[HSE06-D3(BJ)//r2SCAN+rVV10] HfF₄(100) with one added HfF₄ unit, reaction HfI2* + 2 F* → HfF2I2(g) at the added Hf atom (originally bonded to 6 F), cell area 1.52 nm² (remark: not checked against measurements): E_des of the etch product = 1.79 eV
[ωB97M-V//r2SCAN+rVV10] fluorinated α-Al2O3(0001), with 10.2 F per nm², reaction Al(NMe3)2* + 3 F* → Al vacancy + AlF3(NMe3)2(g) at a top Al atom (originally bonded to 3 F and 3 O), in a rebuilt form of the surface, 1.37 nm² cell (remark: not checked against measurements; a state may be metastable; the surface has many rebuilt forms, and lower ones may exist): E_des of the etch product = 3.79 eV
[rev-vdW-DF2//r2SCAN+rVV10] SnF₄(001) facet, reaction Sn(HCOO)3* + F* → Sn vacancy + SnF(HCOO)3(g) at a top Sn atom (originally bonded to 6 F), cell area 1.65 nm² (remark: not checked against measurements): E_des of the etch product = 2.69 eV
[r2SCAN+rVV10] fluorinated m-ZrO₂(1̄11), F areal density 18.0 × 10¹⁴ cm⁻², reaction Zr(acnac)2* + 2 F* → Zr vacancy + ZrF2(acnac)2(g) (acnac = 4-iminopent-2-en-2-olate) at a top Zr atom (originally bonded to 6 F; already out on the surface, 6.4 Å from its lattice site), reconstructed surface, 1.33 nm² cell (remark: not checked against measurements; includes a rearrangement of the surface; the surface has many rebuilt forms, and lower ones may exist; the surface is metastable, as it has a lower form): E_des of the etch product = 4.02 eV
[r2SCAN+rVV10] (100) surface of β-ZrF₄ with one ZrF₄ unit added, reaction ZrBr* + 3 F* → ZrF3Br(g) at the added Zr atom (originally bonded to 6 F), cell area 1.54 nm² (remark: not checked against measurements): E_des of the etch product = 1.94 eV
[r2SCAN+rVV10] α-AlF₃(011̄2), six-coordinated site, reaction Al(THF)2* + 3 F* → Al vacancy + AlF3(THF)2(g) at a top Al atom (originally bonded to 6 F), cell area 1.92 nm² (remark: not checked against measurements; a state may be metastable): E_des of the etch product = 5.16 eV
[RPBE//r2SCAN+rVV10] MgF₂(110) facet, reaction Mg(SCH3)* + F* → Mg vacancy + MgF(SCH3)(g) at a top Mg atom (originally bonded to 5 F), cell area 1.58 nm² (remark: not checked against measurements): E_des of the etch product = 3.47 eV
[HSE06-D3(BJ)//r2SCAN+rVV10] ScF₃(100) (5-fold-coordinated site), reaction Sc(acnac)* + 2 F* → Sc vacancy + ScF2(acnac)(g) (acnac = 4-iminopent-2-en-2-olate) at a top Sc atom (originally bonded to 5 F), cell area 1.62 nm² (remark: not checked against measurements; includes a rearrangement of the surface; the vacancy's form may be peculiar to r2SCAN+rVV10): E_des of the etch product = 5.62 eV